Computed values

Compound  Case  Method  Remark  ΔE‡ relative to the separated reactants [eV]  Activation energy Ea referenced to the adsorbed state [eV]
W(110) (clean surface)  reaction [C4H10O3P]H* + HfCp2Me2 → [C4H10O3P]Hf(C5H5)2Me* + CH4 (HfCp2Me2 = bis(cyclopentadienyl)dimethylhafnium) at a full inhibitor layer of butylphosphonic acid (bound by BuPO3H2 → PC4H10O3* + ½ H2; 5.4 per nm²), 1.48 nm² surface unit cell  r²SCAN+rVV10  not checked against measurements; from a constrained structure, not a true saddle  4.35  4.96